First-principles data

At the PET-OMat-S (machine-learned potential) level, a neutral vacancy on the Cu sublattice (next to 4 Cu, 1 Ni and 7 Pt) in Pt5NiCu6 intermetallic (space group Immm) (36 atoms per supercell, pure elements as reference) shows a ΔEf of 1.36 eV.

At the PET-OMat-S (machine-learned potential) level, a neutral native Be interstitial in BeZn5S3Se3 (space group Cm) (36 atoms per supercell, pure elements as reference) shows a ΔEf of 2.86 eV.

At the DFT-LDA level, KInGe2O6 (space group C2/c) shows a computed bandgap of 2.43 eV.

According to HSE06+D3, Zr2Se3Te (space group Cm) has a mean spacing of neighbouring layers of 6.501 Å.